compound & symmetry & system & theory & computed VBM–CBM gap [eV] & observed \\
\hline
BaPbI & R-3m & +1% uniaxial strain along [11-20] & HSE06+D3(BJ) & 0.0 & - \\
CsCaCO3F & P-6m2 & on the lattice of CsPbCO3F & DFT-HSE06 & 5.7 & - \\
NbS$_{2}$ (niobium disulfide) & R3m & lattice parameters set to NbSe$_{2}$ values & HSE06+D3(BJ) & 0.0 & unstrained NbS2 (phase not stated): band gap = 0 eV (a metal, no gap) \\
Zn$_{2}$HgSe$_{2}$Te & Cm & - & M06 & 0.5 & - \\
Cu3GeS4 & I-42m & - & r²SCAN+SOC & 0.0 & - \\
CaZrN$_{2}$ & R$\bar{3}$m & - & HSEsol & 1.3 & - \\
LiHgBr$_{3}$ & C2/m & (001) biaxial strain, ε = -0.5% & sX-LDA & 2.7 & - \\
LaO2 & C2/m & - & CAM-B3LYP & 8.8 & - \\
Ru$_{3}$Al$_{5}$ & Cmm2 & - & WC & 0.0 & - \\
K$_{2}$NiF$_{6}$ (potassium hexafluoronickelate(IV)) & Fm$\bar{3}$m & - & DFT-HSE06 & 4.4 & - \\
BiSb$_{3}$S$_{2}$Te$_{4}$ & R3m & - & HSE06+D3(BJ) & 0.7 & - \\
FePb & Cmmm & - & HISS & 0.0 & - \\
HfNbC2 & Pmmn & - & r²SCAN+SOC & 0.0 & - \\
OsRuSb$_{4}$ & P2/m & - & evGW@r²SCAN & 0.7 & - \\
BaCN2 & R-3m & -1% biaxial strain in the (0001) plane & GW (G0W0@r²SCAN) & 4.7 & - \\
Sc$_{2}$GeS$_{4}$ & R$\bar{3}$m & - & HSE06+D3(BJ) & 0.0 & - \\